DFT results

DFT-r2SCAN predicts that ScNi2BeZn2 [P6/mmm] has a bulk modulus B0 of 129 GPa.
r2SCAN+U predicts that orthorhombic Al1 Be1 Mn1 O4 [Pnma] has a bulk modulus B0 of 205 GPa.
DFT-PBE gives LiBeN [P63/mmc] a bulk modulus B0 of 113 GPa.
DFT-r2SCAN gives YZnSi [I41md] a bulk modulus B0 of 94 GPa.
DFT-PBE predicts that tetragonal Ca1 F8 Hf1 Li2 [I-4] has a bulk modulus B0 of 72 GPa.
DFT-r2SCAN predicts that hexagonal Au2 Bi3 Pd1 [P6_3/mcm] has a bulk modulus B0 of 87 GPa.
r2SCAN+rVV10 gives orthorhombic Ge2 O6 Si1 [Pmc2_1] a bulk modulus B0 of 84 GPa.
DFT-PBE predicts that orthorhombic C1 Se1 Ti1 V1 [Pnma] has a bulk modulus B0 of 167 GPa.